Simulation summary

crystal & space group & case & method & remark & result \\
\hline
amorphous Al2O3 bearing 7.2 OH groups per square nanometer & - & C atom (in CH3; bonded to 3 H, and to Al of the surface) of reacted AlMe3 (split into C2H6Al (on O) and CH3 (on Al)), 0.90 nm⁻² coverage & r²SCAN ΔSCF on r²SCAN+rVV10 geometries & its lab check passed, but had no case like this; one small patch, and a learned potential made the glass; the surface is metastable, as it has a lower form; other products may be lower & C 1s XPS binding energy referred to the vacuum level of the surface before adsorption and calibrated to a single measured peak 287.64 eV \\
the reaction Ru(cymene)(chd)* → Ru(cyclo[C(CH(CH3)2)CHCHC(CH2)CHCH])(chd)* + H* on Ru(0001) precovered with 5.0 H per nm² & - & 1.59 nm² cell, chd: 1,3-cyclohexadiene, cymene: p-cymene & harmonic transition-state theory on rev-vdW-DF2 & this method missed its lab check on clean surfaces' barriers; the search may have missed a lower arrangement of the layer; may be too fast, as any rise to the separated fragments isn't counted & decadic logarithm of the forward rate coefficient in s⁻¹ at 200 °C 10.6; decadic logarithm of the forward rate coefficient in s⁻¹ at 300 °C 11.1; decadic logarithm of the forward rate coefficient in s⁻¹ at 400 °C 11.4 \\
monoclinic (P21/c) HfO2 supercell with 12.5 Al atoms per 100 cation sites and 3.12 compensating vacancies per 100 O sites, with the dopants filling consecutive cation planes stacked along [001] of the polar phase & - & fully relaxed Hf28Al4O62 supercell & DFT (r2SCAN) & not checked against measurements & computed energy band gap (counting any defect levels) 4.79 eV \\
gaseous HBr & - & name: hydrogen bromide & B2GP-PLYP-D3(BJ)//ωB97X-D3(BJ) & not checked against measurements & adiabatic ionization energy 11.47 eV \\
HfZrO4 & Pc, #7 & hafnium-site tantalum (TaHf), ordered alloy, ground-state structure in each charge state & DFT (r2SCAN) & the supercell may bias an open shell's anisotropy; not checked against measurements & slope of the defect formation energy versus biaxial strain in the (001) plane (tensile positive) for charge state 0 38 meV/%; formation energy change per unit tensile strain under [100] uniaxial stress, defect charge 0 17 meV/% \\
V_O–2H complex in amorphous InGaZnO4 (quench rate 270 K/ps) & - & averaged across sites & HISS & a learned potential made the glass; not checked against measurements; a larger cell would probably lower r2SCAN's barrier at some sites & min. single-hop barrier (2 metal-bound H → H2, charge 0) 1.94 eV \\
amorphous Si3N4 with NH2 and NH surface densities of 4.3 and 4.3 nm⁻², respectively & - & C atom (in C9H10O2Ru; bonded to O and Ru, and to N of the surface) of reacted RuCpEt(CO)2 (inserted into a surface Si-N bond), 0.86 nm⁻² coverage & r²SCAN ΔSCF on r²SCAN+rVV10 geometries & its lab check passed, but had no case like this; one small patch, and a learned potential made the glass; the surface is metastable, as it has a lower form; other products may be lower & C 1s XPS binding energy referred to the vacuum level of the surface before adsorption and calibrated to a single measured peak 290.41 eV \\
an isolated pair of neutral V and Cr atoms & - & lowest electronic state found, the interaction energy over the bare nuclei's repulsion & scalar-relativistic r²SCAN & not checked against measurements; r2SCAN's free V atom has a configuration that isn't the lowest in CCSD(T) & screening function at an interatomic distance of 0.8 Å 0.0152; screening function at an interatomic distance of 0.9 Å 0.00964; screening function at an interatomic distance of 1 Å 0.00602; screening function at an interatomic distance of 1.1 Å 0.00356; screening function at an interatomic distance of 1.2 Å 0.00190; screening function at an interatomic distance of 1.3 Å 0.000863 \\
amorphous In-Ga-Zn-O (In:Ga:Zn = 3:1:1) & - & 14 Zn atoms, defect-free, melt-quenched sample 3 & LAK on r²SCAN geometries & such values missed their lab check; a learned potential made the glass & average magnitude of the ⁶⁷Zn quadrupole coupling constant C_Q over all Zn atoms 25.7 MHz; ⁶⁷Zn QCC C_Q (mean magnitude over the 12 atoms with oxygen coordination number 4) 25.4 MHz \\
reaction N2H4* → 2 NH2* on Ir(111) precovered with 1.2 (MeCp) per nm² & - & surface cell area 1.61 nm² & rev-vdW-DF2 & this method missed its lab check on clean surfaces' barriers & activation energy (Ea) relative to the adsorbed reactant state 0.29 eV; reverse activation barrier from the separately adsorbed products 1.39 eV \\
polar orthorhombic (Pca21) ZrO2 with Ge on 6.25% of the cation sites & - & (001) film at -2% biaxial strain, one quasi-random Zr30Ge2O64 cell, single domain, axis 1 the long one and 3 along the polarization as counted from fluorite & DFT (LDA) & not checked against measurements & piezoelectric charge constant d33,f of a clamped film, perpendicular to the film plane -3.57 pm/V \\
PH3 on the (0001) surface of cobalt & - & - & optB88-vdW//rev-vdW-DF2 & the same calculation in rev-vdW-DF2 missed its lab check; some starts fell apart, so it may be short-lived & chemisorption or physisorption energy (negative if bound) -1.31 eV \\
SiBr on the (321) surface of molybdenum & - & - & RPBE//rev-vdW-DF2 & the same calculation in rev-vdW-DF2 missed its lab check & formation energy w.r.t. SiH4(g) + HBr(g) + H2(g) -1.78 eV \\
4H-SiC & P63mc & Be on C's site, in its lowest form at each charge & hybrid DFT (HSE06) & the same atoms are lower as another defect; not checked against measurements & variation in defect formation energy with Fermi level at the top of the valence band, charge state -2, isotropic volume change of -1.5% 235 meV; variation in defect formation energy with Fermi level at the top of the valence band, charge state -2, isotropic volume change of +1.5% -235 meV; formation enthalpy change of the defect in charge state -2 with -2% equibiaxial strain in the (001) plane, Fermi energy at the valence-band edge 395 meV; formation enthalpy change of the defect in charge state -2 with +2% equibiaxial strain in the (001) plane, Fermi energy at the valence-band edge -767 meV; strain-induced shift in formation energy for the lowest-energy defect orientation, uniaxial stress along [100], -1% strain, q = -2, EF = E_VBM -25 meV; strain-induced shift in formation energy for the lowest-energy defect orientation, uniaxial stress along [100], +1% strain, q = -2, EF = E_VBM -188 meV \\
freestanding ZrO2 membrane with (010) faces and 6 cation layers, derived from the polar oIII polymorph (Pca2_1) & - & polar along c, each face carrying 1 × 2 F in place of 1 O per 27 Å² & r²SCAN+rVV10 & not checked against measurements & avg. cation Bader charge, cation layer no. 1 from surface, avg. of both faces 2.68 e; avg. cation Bader charge, cation layer no. 2 from surface, avg. of both faces 2.67 e; avg. cation Bader charge, cation layer no. 3 from surface, avg. of both faces 2.68 e \\
gas-phase dissociation AlMe2(NSi2H6)⁺ → AlMe(NSi2H6) + CH3⁺ & - & - & ωB97M-V//ωB97X-D3(BJ) & not checked against measurements & 0 K dissociation energy 4.59 eV \\